DFT results

interstitial O near the interface of HfO2/SiO2 on Si(110), 0.0 Å into the amorphous SiO2 from interface 1, the upper (110) face of Si against SiO2, bonded to 2 Si at charge +2, bonded to 2 Si at charge 0
functional: HSE
remark: one site in one model; one charge is only metastable; its rebonding leaves an atom further out short of a bond; a charge may be bound only by the small cell; this method missed its lab check
transition level above valence band of Si (+2/0): -0.66 eV
transition level below conduction band of Si (+2/0): 1.78 eV
transition level above valence band of amorphous SiO2 (+2/0): 2.88 eV
transition level below conduction band of amorphous SiO2 (+2/0): 4.59 eV
transition level above valence band of amorphous HfO2 (+2/0): 2.20 eV
transition level below conduction band of amorphous HfO2 (+2/0): 3.36 eV

N on Si's site near the interface of SiO2 on Si(001) (model 2), Si side of interface 1, d = 8.3 Å
functional: TASK
remark: one site in one model; the same calculation in HSE06 missed its lab check
transition level above valence band of Si (+1/0): 0.03 eV
transition level above valence band of Si (0/-1): 0.76 eV

vacant Si site near the boundary between Si3N4 and a Si(111) substrate, Δz = 0.7 Å into Si from interface 1, bonded to 1 N, 3 Si
functional: HISS
remark: one site in one model; one charge is only metastable; a nearby site is lower; a lower state of another sort isn't counted; the same calculation in HSE06 missed its lab check
transition level above valence band of Si (-1/-2): 1.70 eV

O vacancy near the HfO2-on-Si(001) interface after F addition to the defect, depth 1.1 Å into a-HfO2 above interface 1, the upper Si(001) face
functional: HSE
remark: one site in one model; one charge is only metastable; includes a wider rearrangement of the stack; this method missed its lab check
transition level above valence band of Si (+1/0): 1.83 eV

vacant Si site near the boundary between Si2N2O and a Si(001) substrate, 3.5 Å from interface 2 into the Si, bonded to 4 Si atoms
functional: r²SCAN
remark: one site in one model; one charge is only metastable; includes a wider rearrangement of the stack; its rebonding leaves an atom further out short of a bond; the same calculation in HSE06 missed its lab check
transition level above valence band of Si (+2/+1): -0.60 eV

O vacancy near the Si4O5N2-on-Si(001) interface after F addition to the defect, in the amorphous Si4O5N2, 1.5 Å away from interface 1
functional: TASK
remark: one site in one model; the passivant doesn't stay bonded at the defect; the same calculation in HSE06 missed its lab check
transition level above valence band of Si (+1/-1): 0.67 eV

oxygen vacancy (V_O) in the vicinity of the Al2O3/Si(001) interface, 1.0 Å into a-Al2O3 from interface 2 (lower Si(001)/a-Al2O3 interface), site bonded to 2 Al and 1 Si
functional: HSE
remark: one site in one model; one charge is only metastable; a nearby site is lower; a lower state of another sort isn't counted; a lower structure may be missing; this method missed its lab check
transition level above valence band of Si (+2/0): -0.39 eV
transition level below conduction band of Si (+2/0): 1.52 eV
transition level above valence band of amorphous Al2O3 (+2/0): 2.96 eV
transition level below conduction band of amorphous Al2O3 (+2/0): 2.48 eV

vacant O site near the interface of the Hf0.5Zr0.5O2/SiO2 stack on the (001) face of Si, at 0.9 Å from interface 2 into a-SiO2 (first a-SiO2/Hf0.5Zr0.5O2 interface), site bonded to 1 Si plus 1 Zr
functional: TASK
remark: one site in one model; one charge is only metastable; includes a wider rearrangement of the stack; the same calculation in HSE06 missed its lab check
transition level above valence band of Si (+2/+1): 2.71 eV
transition level above valence band of Si (+2/0): 1.26 eV

H_i near the interfaces of the ZrO2/SiO2/Si(001) stack, first SiO2/ZrO2 interface (no. 2), 0.7 Å into the amorphous SiO2, 1 O bonding in the +1 charge state, 2 Zr bonding in the -1 charge state
functional: HSE
remark: one site in one model; one charge is only metastable; the H stays a proton, with its electrons on the stack's own atoms; this method missed its lab check
transition level above valence band of Si (+1/0): 1.38 eV
transition level below conduction band of Si (+1/0): -0.25 eV
transition level above valence band of amorphous SiO2 (+1/0): 4.90 eV
transition level below conduction band of amorphous SiO2 (+1/0): 2.58 eV
transition level above valence band of amorphous ZrO2 (+1/0): 4.47 eV
transition level below conduction band of amorphous ZrO2 (+1/0): 0.60 eV